Y4Mg2Se3S5 (space group No. 8) by DFT-r2SCAN => E_f -2.1 eV/atom
LiTlCl2 (space group No. 140) by r2SCAN+rVV10 => E_f -1.6 eV/atom